Relaxed structures from a DFT study of the reaction ZnEt2 → ZnEt* + Et* (dissociative adsorption) on bare Pt(111)

They can include metastable forms and reference structures, such as a clean host or a free molecule. Learned potentials proposed many of the starting structures, and made any amorphous part.

A slab (C4H10Pt64Zn), relaxed in r2SCAN+rVV10 with the first 32 atoms held:
79
Lattice="11.1024 0 0 -5.5512 9.615 0 0 0 25" pbc="T T F"
Pt 0 1.603 6
Pt 2.776 1.603 6
Pt 5.551 1.603 6
Pt 8.327 1.603 6
Pt -1.388 4.006 6
Pt 1.388 4.006 6
Pt 4.163 4.006 6
Pt 6.939 4.006 6
Pt -2.776 6.41 6
Pt 0 6.41 6
Pt 2.776 6.41 6
Pt 5.551 6.41 6
Pt -4.163 8.814 6
Pt -1.388 8.814 6
Pt 1.388 8.814 6
Pt 4.163 8.814 6
Pt 1.388 0.801 8.266
Pt 4.163 0.801 8.266
Pt 6.939 0.801 8.266
Pt 9.715 0.801 8.266
Pt 0 3.205 8.266
Pt 2.776 3.205 8.266
Pt 5.551 3.205 8.266
Pt 8.327 3.205 8.266
Pt -1.388 5.609 8.266
Pt 1.388 5.609 8.266
Pt 4.163 5.609 8.266
Pt 6.939 5.609 8.266
Pt -2.776 8.012 8.266
Pt 0 8.012 8.266
Pt 2.776 8.012 8.266
Pt 5.551 8.012 8.266
Pt 5.554 0.002 10.502
Pt 8.329 0 10.502
Pt -1.387 2.406 10.504
Pt 1.391 2.407 10.506
Pt 4.168 2.408 10.507
Pt 6.941 2.426 10.538
Pt -0.004 4.811 10.503
Pt 2.786 4.809 10.504
Pt -1.396 7.204 10.511
Pt 1.392 7.21 10.505
Pt 4.178 7.203 10.514
Pt 6.939 7.209 10.531
Pt -5.549 9.613 10.508
Pt -2.772 9.611 10.509
Pt 5.574 4.806 10.555
Pt 8.305 4.8 10.553
Pt 0.005 1.614 12.786
Pt 2.786 1.612 12.787
Pt 5.555 1.594 12.781
Pt 8.334 1.597 12.781
Pt -1.375 4.012 12.781
Pt 1.397 4.013 12.785
Pt 4.168 4.012 12.788
Pt -2.748 6.407 12.825
Pt 0.008 6.416 12.791
Pt 2.78 6.415 12.789
Pt 5.538 6.409 12.848
Pt -1.375 8.82 12.792
Pt 1.394 8.813 12.79
Pt 4.162 8.822 12.79
Pt -4.158 8.855 12.805
Pt 6.946 3.986 13.024
Zn -4.195 7.298 14.806
C 6.877 3.817 15.09
H 6.418 2.843 15.275
H 6.176 4.596 15.404
H 8.908 3.149 15.468
H -2.405 4.905 15.575
C 8.219 3.942 15.771
H -1.55 7.295 16.317
H -2.134 8.951 16.282
C -3.695 7.483 16.686
C -2.259 7.986 16.78
H 8.077 3.858 16.857
H -4.404 8.181 17.138
H 7.279 6.51 17.166
H -1.953 8.116 17.825

A slab (C4H10Pt64Zn), relaxed in r2SCAN+rVV10 with the first 32 atoms held:
79
Lattice="11.1024 0 0 -5.5512 9.615 0 0 0 25" pbc="T T F"
Pt 0 1.603 6
Pt 2.776 1.603 6
Pt 5.551 1.603 6
Pt 8.327 1.603 6
Pt -1.388 4.006 6
Pt 1.388 4.006 6
Pt 4.163 4.006 6
Pt 6.939 4.006 6
Pt -2.776 6.41 6
Pt 0 6.41 6
Pt 2.776 6.41 6
Pt 5.551 6.41 6
Pt -4.163 8.814 6
Pt -1.388 8.814 6
Pt 1.388 8.814 6
Pt 4.163 8.814 6
Pt 1.388 0.801 8.266
Pt 4.163 0.801 8.266
Pt 6.939 0.801 8.266
Pt 9.715 0.801 8.266
Pt 0 3.205 8.266
Pt 2.776 3.205 8.266
Pt 5.551 3.205 8.266
Pt 8.327 3.205 8.266
Pt -1.388 5.609 8.266
Pt 1.388 5.609 8.266
Pt 4.163 5.609 8.266
Pt 6.939 5.609 8.266
Pt -2.776 8.012 8.266
Pt 0 8.012 8.266
Pt 2.776 8.012 8.266
Pt 5.551 8.012 8.266
Pt 5.55 0 10.502
Pt 8.325 0.001 10.502
Pt 1.387 2.406 10.507
Pt 4.164 2.405 10.506
Pt 6.94 2.424 10.539
Pt 9.711 2.405 10.505
Pt -0.008 4.809 10.503
Pt 2.782 4.809 10.505
Pt 5.569 4.798 10.547
Pt -4.162 7.208 10.53
Pt -1.401 7.202 10.515
Pt 1.385 7.209 10.506
Pt 4.17 7.205 10.509
Pt -2.775 9.613 10.509
Pt 5.552 9.609 10.51
Pt 8.3 4.804 10.559
Pt -0.005 1.608 12.785
Pt 2.776 1.611 12.788
Pt 5.546 1.593 12.781
Pt 8.325 1.592 12.785
Pt -1.387 4.009 12.781
Pt 1.386 4.01 12.787
Pt 4.156 4.008 12.788
Pt -0.002 6.413 12.79
Pt 2.77 6.412 12.791
Pt 5.525 6.399 12.811
Pt -1.382 8.82 12.792
Pt 1.385 8.812 12.789
Pt 4.154 8.818 12.79
Pt -4.165 8.85 12.812
Pt -2.759 6.41 12.851
Pt 6.936 3.983 13.024
Zn -4.151 7.297 14.806
C 6.855 3.819 15.09
H 6.381 2.852 15.275
H 6.166 4.609 15.399
H 8.874 3.122 15.473
H -2.413 4.879 15.582
C 8.195 3.923 15.776
H 4.438 6.31 16.207
H 4.377 8.064 16.216
C 4.831 7.199 16.708
C 6.354 7.257 16.668
H 8.048 3.839 16.861
H 6.815 6.391 17.149
H -4.36 8.157 17.151
H 4.464 7.181 17.74

A slab (C4H10Pt64Zn), relaxed in r2SCAN+rVV10 with the first 32 atoms held:
79
Lattice="11.1024 0 0 -5.5512 9.615 0 0 0 25" pbc="T T F"
Pt 0 1.603 6
Pt 2.776 1.603 6
Pt 5.551 1.603 6
Pt 8.327 1.603 6
Pt -1.388 4.006 6
Pt 1.388 4.006 6
Pt 4.163 4.006 6
Pt 6.939 4.006 6
Pt -2.776 6.41 6
Pt 0 6.41 6
Pt 2.776 6.41 6
Pt 5.551 6.41 6
Pt -4.163 8.814 6
Pt -1.388 8.814 6
Pt 1.388 8.814 6
Pt 4.163 8.814 6
Pt 1.388 0.801 8.266
Pt 4.163 0.801 8.266
Pt 6.939 0.801 8.266
Pt 9.715 0.801 8.266
Pt 0 3.205 8.266
Pt 2.776 3.205 8.266
Pt 5.551 3.205 8.266
Pt 8.327 3.205 8.266
Pt -1.388 5.609 8.266
Pt 1.388 5.609 8.266
Pt 4.163 5.609 8.266
Pt 6.939 5.609 8.266
Pt -2.776 8.012 8.266
Pt 0 8.012 8.266
Pt 2.776 8.012 8.266
Pt 5.551 8.012 8.266
Pt 2.78 0.002 10.508
Pt 5.559 0.01 10.516
Pt 8.32 0.013 10.52
Pt 11.099 0.001 10.508
Pt 1.386 2.405 10.506
Pt 4.169 2.405 10.508
Pt 9.705 2.4 10.516
Pt -0.006 4.808 10.501
Pt 2.782 4.809 10.502
Pt 5.568 4.797 10.54
Pt 8.307 4.797 10.544
Pt -4.163 7.213 10.507
Pt -1.388 7.21 10.503
Pt 1.389 7.218 10.504
Pt 4.163 7.212 10.503
Pt 6.943 2.426 10.566
Pt 0.001 1.608 12.789
Pt 2.776 1.609 12.791
Pt 5.533 1.618 12.81
Pt 8.342 1.609 12.849
Pt -1.38 4.01 12.782
Pt 1.39 4.009 12.786
Pt 4.158 4.013 12.788
Pt -2.766 6.423 12.783
Pt 0.003 6.412 12.785
Pt 2.775 6.409 12.787
Pt 5.544 6.423 12.778
Pt -4.162 8.823 12.788
Pt -1.396 8.814 12.794
Pt 1.392 8.786 12.813
Pt 4.174 8.813 12.795
Pt 6.941 4.04 13.024
Zn 6.941 0.729 14.806
C 6.853 4.212 15.089
H 6.369 5.175 15.268
H 6.17 3.417 15.401
H -2.236 4.925 15.469
H 8.692 3.168 15.599
C 8.192 4.123 15.779
H 4.475 1.699 16.332
H -1.129 9.56 16.296
C 6.412 0.751 16.687
C 4.891 0.799 16.792
H 8.041 4.22 16.863
H 1.273 9.464 17.146
H 6.885 1.615 17.16
H 4.568 0.787 17.839

A slab (C4H10Pt64Zn), relaxed in r2SCAN+rVV10 with the first 32 atoms held:
79
Lattice="11.1024 0 0 -5.5512 9.615 0 0 0 25" pbc="T T F"
Pt 0 1.602 6
Pt 2.776 1.602 6
Pt 5.551 1.602 6
Pt 8.327 1.602 6
Pt -1.388 4.006 6
Pt 1.388 4.006 6
Pt 4.163 4.006 6
Pt 6.939 4.006 6
Pt -2.776 6.41 6
Pt 0 6.41 6
Pt 2.776 6.41 6
Pt 5.551 6.41 6
Pt -4.163 8.814 6
Pt -1.388 8.814 6
Pt 1.388 8.814 6
Pt 4.163 8.814 6
Pt 1.388 0.801 8.266
Pt 4.163 0.801 8.266
Pt 6.939 0.801 8.266
Pt 9.715 0.801 8.266
Pt 0 3.205 8.266
Pt 2.776 3.205 8.266
Pt 5.551 3.205 8.266
Pt 8.327 3.205 8.266
Pt -1.388 5.609 8.266
Pt 1.388 5.609 8.266
Pt 4.163 5.609 8.266
Pt 6.939 5.609 8.266
Pt -2.776 8.012 8.266
Pt 0 8.012 8.266
Pt 2.776 8.012 8.266
Pt 5.551 8.012 8.266
Pt 5.544 0.015 10.512
Pt 8.33 0.005 10.504
Pt 1.39 2.405 10.509
Pt 4.165 2.4 10.521
Pt 6.932 2.406 10.523
Pt 9.714 2.4 10.505
Pt -0.002 4.809 10.505
Pt 2.778 4.806 10.505
Pt 5.554 4.81 10.515
Pt 8.32 4.812 10.503
Pt -4.164 7.231 10.543
Pt -1.389 7.218 10.506
Pt 1.387 7.22 10.505
Pt 4.164 7.21 10.507
Pt -5.531 9.606 10.545
Pt -2.792 9.609 10.543
Pt -0.005 1.614 12.787
Pt 2.769 1.607 12.795
Pt 8.335 1.603 12.796
Pt -1.385 4.013 12.787
Pt 1.383 4.014 12.788
Pt 4.137 4.023 12.806
Pt 6.963 4.02 12.815
Pt -2.772 6.409 12.783
Pt -0.001 6.417 12.786
Pt 2.77 6.415 12.787
Pt 5.549 6.42 12.792
Pt -1.381 8.822 12.787
Pt 1.382 8.819 12.788
Pt 4.153 8.819 12.78
Pt 5.553 1.591 12.853
Pt -4.163 8.818 13.003
Zn 5.544 3.211 14.806
C -4.085 8.791 15.073
H -3.698 7.798 15.316
H -3.33 9.539 15.326
H -0.243 0.445 15.502
H 4.936 8.326 15.483
C 5.695 9.068 15.746
H 6.108 5.865 16.132
H 4.361 5.662 16.159
C 5.466 3.847 16.653
C 5.288 5.362 16.653
H 5.834 9.022 16.835
H 4.634 3.337 17.144
H 6.392 3.542 17.145
H 5.259 5.759 17.675
